Formula & Case & Method & Remark & Molecular adsorption energy (negative if bound) [eV] \\
\hline
clean (110) surface of tungsten & (cyclopentadienyl)tris(dimethylamido)hafnium adsorbed, 1.13 nm² cell & RPBE//r2SCAN+rVV10 & not checked against measurements; crowded by its periodic images; the adsorbed molecule has a nearly broken bond & -0.15 \\
amorphous MoO3 with 4.1 OH per nm² (a model of molybdenum's native oxide) & tetrakis(dimethylamido)hafnium adsorbed on a full inhibitor layer of ethanol (bound by EtOH + OH* → C2H5O* + H2O; 3.4 per nm²), less one molecule per cell,, 1.46 nm² cell & HSE06-D3(BJ)//r2SCAN+rVV10 & not checked against measurements; a structure isn't fully relaxed; one patch of a glass that a learned potential made & -2.26 \\